Computed values

Q: What does DFT-PBEsol give for Sn8PbGe (P4/m, No. 83) (remark: doubtful: the cell and its end members may not have kept one structure)?
A: The energy of mixing from Sn4Pb and Sn4Ge in the I4/m structure is 6.542 meV/atom.